Computed values

crystal, space group, functional, result
orthorhombic VCoAl, Cmcm, r2SCAN, Bader partial charge averaged over V sites 0.39 e; Bader partial charge averaged over Co sites -1.98 e; Bader partial charge averaged over Al sites 1.58 e
Pd3Zn7, C2/m, r2SCAN, Bader partial charge averaged over Pd sites -0.61 e; Bader partial charge averaged over Zn sites 0.26 e
tetragonal Ti5CuGa4, P4/mmm, r2SCAN, Bader partial charge averaged over Ti sites 1.00 e; Bader partial charge averaged over Cu sites -1.13 e; Bader partial charge averaged over Ga sites -0.96 e
rhombohedral Na4Bi3InS8, R-3m, r2SCAN, Bader partial charge averaged over Na sites 0.86 e; Bader partial charge averaged over Bi sites 1.38 e; Bader partial charge averaged over In sites 1.45 e; Bader partial charge averaged over S sites -1.13 e